DFT results

cubic GaP in F-43m, cubic, hydrogen interstitial at an intrinsic-type stacking fault with (111) fault plane, defect charge of +1 by r²SCAN (VASP) (remark: not checked against measurements; uncertain by about 0.005 eV from the potential step across the fault) -> minimum segregation energy over sites in the planar fault, for the side of the polar fault on which the defect has the lower energy, negative if bound to the fault -0.055 eV
cubic AlP in F-43m, cubic, Si_P at the ISF on the (111) plane, defect charge of -1 by r²SCAN (VASP) (remark: not checked against measurements; uncertain by about 0.005 eV from the potential step across the fault) -> dopant segregation energy at the site closest to the fault plane, taken from the side of the polar fault with the lower dopant energy, negative values meaning segregation is favored 0.013 eV, dopant segregation energy at the most favorable site near the fault, taken from the side of the polar fault with the lower dopant energy, negative values meaning segregation is favored -0.009 eV
cubic TiN in Fm-3m, cubic, substitutional Ni on the Ti site at the coherent (111) twin boundary with the mirror plane on the cation layer by DFT (r2SCAN) (remark: not checked against measurements; the reference site may not be converged; a lower structure may be missing) -> E_seg at the site nearest the fault plane, negative for binding -0.088 eV, change in fault energy per 1% of sites, estimated for a dilute random solid solution 6.1 mJ/m²
Al3Sc in Pm-3m, Hf on Al's site at the coherent twin boundary on (111) by RPBE on r²SCAN geometries (remark: not checked against measurements) -> E_seg at the site nearest the fault plane, negative for binding 0.046 eV, segregation energy at the lowest-energy site near the fault (negative = bound) -0.081 eV
cubic RuAl in Pm-3m, cubic, substitutional Si on the Ru sublattice at an anti-phase boundary on (112), displacement vector 1/2[11-1], after lateral displacement from the ideal structure by RPBE on r²SCAN geometries (remark: not checked against measurements; may be too low, as whole planes slid) -> E_seg at the site nearest the fault plane, negative for binding -1.129 eV
cubic W in Im-3m, cubic, Ir_W at the unstable stacking fault along the 1/2[1-11] slip path on (110) by DFT (r2SCAN) (remark: not checked against measurements) -> E_seg at the site nearest the fault plane, negative for binding -1.091 eV, change in fault energy per 1% of sites, estimated for a dilute random solid solution -67.6 mJ/m²
Cu in Fm-3m, Hf on Cu's site at the extrinsic stacking fault on (111) by PBEsol on r²SCAN geometries (remark: not checked against measurements) -> E_seg at the site nearest the fault plane, negative for binding -0.058 eV
cubic AlN in F-43m, cubic, Zr_Al at the ISF on the (111) plane, defect charge of +1 by HSE06 on r²SCAN geometries (VASP) (remark: not checked against measurements; uncertain by about 0.02 eV from the potential step across the fault) -> dopant segregation energy at the site closest to the fault plane, taken from the side of the polar fault with the lower dopant energy, negative values meaning segregation is favored 0.185 eV, dopant segregation energy at the most favorable site near the fault, taken from the side of the polar fault with the lower dopant energy, negative values meaning segregation is favored -0.065 eV